| compound | symmetry | theory | remark | enthalpy of formation [eV per atom] |
|---|---|---|---|---|
| RbK5P2 | P3m1 | PBEsol | - | -0.22 |
| CoSiN2 | P63/mmc | MACE-MPA-0 (machine-learned potential) | - | 0.16 |
| W2HfSi2C5 | P3m1 | r²SCAN+SOC | - | 0.18 |
| Sc2ZrZnCu2Al3 | Amm2 | HSE06 | - | -0.43 |
| Sc4Cu4O4SSe3 | P4mm | r2SCAN | - | -2.04 |
| Zn4Te3Se | P-43m | r2SCAN | - | -0.62 |
| strontium tin fluoride (SrSnF6) | Fm-3m | r²SCAN+SOC | - | -3.32 |
| intermetallic LaNi2Ga5 | Immm | r²SCAN+rVV10 | - | -0.58 |
| chromium nickel phosphide (CrNiP) | P-62m | r2SCAN | - | -0.59 |
| ordered Cd0.25Zn0.75S0.5Te0.5 | R3m | PBEsol | - | -0.49 |
| BTeF | R3m | PET-MAD-S 1.6+D3(BJ) (machine-learned potential) | - | -1.14 |
| hafnium zirconium niobium nitride (HfZrNbN3) | P-6m2 | PBEsol | - | -1.66 |
| Zn3Ge3P3SbAs2 | Cm | r2SCAN | - | -0.19 |
| potassium lithium copper oxide (KLi2CuO2) | I4/mmm | r2SCAN | - | -1.39 |
| ScAlO3 | P21/m | HSE06 | - | -3.44 |
| Ti3Pt3Ge2Si | I-4m2 | PBEsol | - | -0.93 |
| LiCd2GaO4 | I-42m | HSE06 | - | -1.52 |
| SrBiBO4 | C2/m | TM | doubtful: it includes the strain energy of another functional's geometry | -2.28 |
| Cd7S5Se2 | R3m | r2SCAN | - | -0.80 |
| CaAuBi | P63mc | HSE06 | doubtful: it includes the strain energy of another functional's geometry | -0.73 |
| Ni4AuAl3 | P4/mmm | LDA | - | -0.55 |
| CaBa4Se3S2 | Cm | PET-OMat-S (machine-learned potential) | - | -2.02 |
| intermetallic TiPtGa | P63/mmc | r2SCAN | - | -0.90 |
| BaAg2SiTe3Se | Cm | r2SCAN | - | -0.70 |